[r2SCAN] Sr2CoRhIn4 (Amm2): mean Co spin moment together with the spin it induces in its surroundings = 1.29 Bohr magnetons
[r2SCAN+U] Nb4VO12 (P1): mean V spin moment together with the spin it induces in its surroundings = 1 Bohr magnetons
[r2SCAN+U+rVV10] MnInF3 (P-1): mean Mn spin moment together with the spin it induces in its surroundings = 5 Bohr magnetons
[r2SCAN+U] LiTiSi2O6 pyroxene: mean Ti spin moment together with the spin it induces in its surroundings = 1 Bohr magnetons
[r2SCAN] Na3NiCr3S8 (R-3m): mean Cr spin moment together with the spin it induces in its surroundings = 3 Bohr magnetons
[r2SCAN+U+rVV10] CsKCuBr4 (P21/m): mean Cu spin moment together with the spin it induces in its surroundings = 1 Bohr magnetons
[r2SCAN] GdYCu2O2Te2 (P4mm): mean Gd spin moment together with the spin it induces in its surroundings = 7 Bohr magnetons
[r2SCAN] GdYO2S (P3m1): mean Gd spin moment together with the spin it induces in its surroundings = 7 Bohr magnetons